Simulation summary

1. Sc<sub>8</sub>RuV<sub>7</sub>O<sub>32</sub> (space group C2): DFT-r2SCAN volume 10.4 Å³/atom
2. Ba2InBi3 (space group Pnma), (101) surface: DFT-r2SCAN surface energy γ 0.30 J m-2
3. InTaO<sub>3</sub>(001) (space group C2/m): the study of adsorption in HSE06+D4 (starting from r2SCAN's structures) (remark: at this coverage) adsorption energy ΔE_H calculated with HSE06+D4 0.64 eV
4. Y6GaTe2S3 (space group C2/m): r2SCAN+rVV10 shear modulus of elasticity 47 GPa, modulus of elasticity 118 GPa
5. Ca<sub>3</sub>Cu<sub>12</sub>CdSn<sub>16</sub>O<sub>48</sub> (space group Fm-3): DFT-HSE06 (remark: the magnetic order is undecided) maximum on-site magnetic moment 0.74 Bohr magnetons, magnetization 0.16 T, min(E<sub>non</sub>-FM) − E<sub>FM</sub> 0.0 meV per magnetic atom
6. Fe<sub>5</sub>Si<sub>2</sub>B(100) (space group I4/mcm): DFT-r2SCAN surface energy γ 2.37 J m-2
7. AgPd3O4 (space group Pm-3n): DFT-r2SCAN volume 11.8 Å³/atom
8. Y3AsSe2 (space group Immm): DFT-r2SCAN shear modulus of elasticity 48 GPa, modulus of elasticity 120 GPa
9. Fe<sub>6</sub>NiGaN<sub>2</sub> (space group Fm-3m): DFT-r2SCAN heat of formation -0.05 eV atom⁻¹
10. V<sub>2</sub>AlB<sub>6</sub> (space group P6/mmm): DFT-r2SCAN magnetic moment per atom 0.00 μ_B/atom
11. RaSrAuSi<sub>3</sub>(012) (space group Fmmm): DFT-r2SCAN work function φ 3.04 eV
12. Ba<sub>5</sub>V<sub>3</sub>O<sub>12</sub>F apatite(0001): r2SCAN+rVV10 semi-local DFT electron affinity (EA) 1.26 eV, E<sub>vac</sub> − E<sub>VBM</sub> (semilocal DFT) 5.71 eV
13. K4Au8Ga (space group C2/m): DFT-r2SCAN shear modulus of elasticity 16 GPa, modulus of elasticity 45 GPa
14. Cs2CaH4 (space group I4/mmm): r2SCAN+rVV10 volumetric mass density 3.23 g cm⁻³, energy relative to competing phases -3 meV per atom, cohesive energy of the solid 2.35 eV atom⁻¹
15. CaTi<sub>2</sub>O<sub>5</sub> (space group Pbam): DFT-HSE06 theoretical E<sub>gap</sub> 4.29 eV
16. Na<sub>3</sub>Ca<sub>3</sub>AlSb<sub>4</sub>(10-10) (space group P6<sub>3</sub>mc): HSE06, as a correction to r2SCAN+rVV10 ionisation energy calculated with HSE06 2.72 eV, E<sub>vac</sub> − E<sub>C</sub> (HSE06) 1.87 eV